{"formula": "cubic GeTe", "sg": "Fm-3m", "case": "(1 0 0) facet, 6.0 Å film", "xc": "r²SCAN", "remark": "doubtful: it includes the strain energy of another functional's geometry", "surface energy σ [J m⁻²]": 0.1}
{"formula": "Al2Ga2NAsP2", "sg": "Cm", "xc": "PBE0@PBE", "calculated band gap [eV]": 2.3}
{"formula": "zinc-blende CuI", "measured": "band gap = 3.0 eV (approximate)", "xc": "PBE+D3(BJ)", "calculated Eg (direct) [eV]": 1.191}
{"formula": "Al", "case": "(111) slab, about 9 Å thick, with In for the outermost Al", "xc": "PBEsol+SOC", "remark": "doubtful", "near-Fermi-level density of states (DOS, window half-width ≈ 0.2 eV) [states/eV per atom]": 0.366}